Computed values

## Mo(PhEt)2 adsorbed on Mo(110) precovered with 4.6 CN per nm², 1.75 nm² cell, PhEt: ethylbenzene
rev-vdW-DF2 results
shortest bond from adsorbate C to surface Mo: 2.35 Å
longest C-C bond length within the adsorbate: 1.53 Å
longest Mo-C bond length within the adsorbate: 2.32 Å

## CH3C(CH2)CH3* on the Mo/N-terminated β-Mo2N(001) surface
rev-vdW-DF2 results
shortest bond from adsorbate C to surface Mo: 2.29 Å
longest C-C bond length within the adsorbate: 1.51 Å